* C10H10Fe [P21/c], at 1 GPa: HSE06+D3 electron effective mass m* 3.63 m₀
* orthorhombic francium potassium manganese fluoride (FrKMnF5) [Pmmm]: HSE06 hybrid DFT (remark: doubtful) electron effective mass m* 8.28 m₀
* C8H6S2 [P21/c]: HLE17 electron effective mass m* 3.75 m₀
* trigonal lead beryllium zinc selenide (PbBeZn2Se4) [P3m1]: DFT-LDA electron effective mass m* 0.86 m₀
* monoclinic yttrium scandium gallium nitride (YSc2Ga3N6) [Cm], at the lattice parameters of YSc2In3N6: r2SCAN meta-GGA (remark: doubtful: a control may not isolate what it is meant to, or may not be quite as described) electron effective mass m* 0.23 m₀
* Ba5P2OSe [P4/mmm]: r2SCAN meta-GGA electron effective mass m* 0.34 m₀
* rhombohedral CsKInBi intermetallic [R3m], under 0.5 GPa: AK13 electron effective mass m* 0.63 m₀
* SnS2, sheet, +2.4% biaxial strain in its plane: r2SCAN meta-GGA electron effective mass m* 0.40 m₀
* monoclinic LiSeAsS [Cm], +1% isotropic strain within the (100) plane: DFT (PBEsol) electron effective mass m* 0.10 m₀
* trigonal lead zinc selenide (PbZn5Se6) [P3m1]: DFT (PBEsol) electron effective mass m* 0.74 m₀
* KBiHf2O6 [R3]: LDA+U electron effective mass m* 0.50 m₀
* defect chalcopyrite mercury gallium selenide [I-4], under uniaxial strain of +2% in the [001] direction: DFT-LDA electron effective mass m* 0.10 m₀
* rhombohedral Sr3Bi2O4Te2 [R-3m]: rVV10 electron effective mass m* 0.48 m₀
* orthorhombic cesium niobium oxide (Cs3NbO4) [Imm2]: HSE06 hybrid DFT electron effective mass m* 0.54 m₀
* triclinic gallium niobate [P1], ordered P1 structure with 65% unlike-atom pairs: optB88-vdW electron effective mass m* 2.84 m₀
* monoclinic tantalum pentoxide [C2/m], -2.25% isotropic strain within the (010) plane: WC electron effective mass m* 0.66 m₀
* As4GeS8 [F-43m]: DFT (PBEsol) (remark: doubtful: two programs disagree under PBEsol) electron effective mass m* 0.33 m₀
* monoclinic Cd4Se3Te [Cm], +1.2% isotropic strain within the (100) plane: r2SCAN meta-GGA electron effective mass m* 0.09 m₀
* monoclinic C10H8I2N2Pt [C2/c], under 1 GPa: DFT-LDA (remark: doubtful) electron effective mass m* 2.30 m₀
* tetragonal Ti2RuNiBi2 intermetallic [I-42d], +0.8% isotropic strain within the (001) plane: r2SCAN meta-GGA electron effective mass m* 0.94 m₀
* triclinic C10H8Cl2F2N2Pt [P-1], under 1.5 GPa: rVV10 electron effective mass m* 1.90 m₀
* tetragonal BaSr2AlO4F [I4/mcm]: HSE06 hybrid DFT electron effective mass m* 0.38 m₀
* Cs2TaOI5 [I4mm]: TASK (remark: doubtful) electron effective mass m* 1.31 m₀
* monoclinic barium aluminum zirconium oxide (BaAl2ZrO6) [P2_1/c], +1.2% isotropic strain within the (001) plane: DFT (PBEsol) electron effective mass m* 0.46 m₀